First-principles data

| Crystal | Symmetry | Case | Method | Remark | Principal ¹¹⁹Sn hyperfine coupling constant of smallest magnitude [MHz] | A(¹¹⁹Sn) principal value (middle in magnitude) [MHz] | Principal ¹¹⁹Sn hyperfine coupling constant of largest magnitude [MHz] |
|---|---|---|---|---|---|---|---|
| rutile SnO2 | P42/mnm | Zn on Sn's site, charge 0, spin 1, about C2v symmetry, nucleus: Sn with 6 O at 2.03 to 2.08 Å, 3.59 Å from the atom with the most spin, mean of 4 alike | HSE06 | a lower, rearranged state exists; the isotropic part lacks core polarization | 7.91 | 9.33 | 9.67 |
| bixbyite In2O3 | Ia-3 | substitutional carbon impurity at the oxygen site neighboring a substitutional tin impurity at the indium site, charge 0, spin 1/2, on the In site with 6 O at a mean 2.18 Å, about C1 symmetry, nucleus: Sn with 5 O at 2.09 to 2.16 Å and 1 C at 2.12 Å, part of the defect, 2.12 Å from the atom with the most spin | HSE06 | the isotropic part lacks core polarization | 517 | 531 | 548 |
| hexagonal La2O3 | P-3m1 | Sn on La's site, charge 0, spin 1/2, about C3v symmetry, nucleus: Sn with 4 O at 2.09 to 2.10 Å, part of the defect and with the most spin | HSE06 | this charge is never the stable one; the isotropic part lacks core polarization | -13233 | -13233 | -13881 |